DFT results

* amorphous InGaZnO4 of low density (5.24 g/cm³), In atom (neighbours O at 2.11, 2.14, 2.16, 2.17, 2.25 and 2.30 Å; nearest metal Zn at 3.06 Å; 2.96 Å from the defect) at interstitial H (charge 0; as H on metal; nearest metals Zn at 1.8 Å, In at 2.7 Å, In at 3.0 Å, Zn at 3.4 Å and Zn at 3.5 Å): HSE06 on r2SCAN geometries (remark: a learned potential made the glass; this method's Ga and In couplings were 30 to 70% too small in two measured radicals; the isotropic part lacks core polarization; this form is never the stable one in HSE06) isotropic hyperfine constant A_iso of ¹¹⁵In -34.3 MHz, smallest-magnitude principal value of the ¹¹⁵In hyperfine tensor -33.0 MHz, second-strongest principal hyperfine coupling to the indium-115 nucleus -33.9 MHz, principal value of A(¹¹⁵In) with the largest magnitude -36.0 MHz